Calculated properties

1. ZrSeSBr2 in #2: r²SCAN+rVV10 hole density of states mass 2.9 m_e, effective density of valence states at 300 K 1.2e+20 per cm³, distance to the next valence band 0.47 eV
2. calcium zinc chloride (CaZn2Cl6) in #12: r²SCAN+rVV10 hole density of states mass 5.1 m_e, effective density of valence states at 300 K 2.9e+20 per cm³, distance to the next valence band 0.02 eV
3. GdDySe2I2 in #25: r²SCAN+rVV10 hole density of states mass 1.6 m_e, effective density of valence states at 300 K 5.2e+19 per cm³, distance to the next valence band of its spin 0.00 eV
4. MgICl in P21/m: r²SCAN+rVV10 hole density of states mass 2.6 m_e, effective density of valence states at 300 K 1.1e+20 per cm³, distance to the next valence band 0.38 eV